monoclinic ZrO$_2$ (P2$_1$/c), Nb–Cl defect pair (Nb$_{\mathrm{Zr}}$–Cl$_{\mathrm{O}}$), charge 0, spin 1, on the O site with 3 Zr at a mean 2.09 Å, about C1 symmetry, nucleus: Zr with 6 O at 2.04 to 2.26 Å and 1 Cl at 2.62 Å, 3.6 Å from the atom with the most spin by HSE06 (remark: hardly checked against measurements for such a metal; the isotropic part is numerically unsure by about 3 MHz; the isotropic part lacks core polarization) -> principal ⁹¹Zr hyperfine value (smallest in size) -3.49 MHz, principal ⁹¹Zr hyperfine value (middle in size) -3.81 MHz, principal ⁹¹Zr hyperfine value (largest in size) -4.99 MHz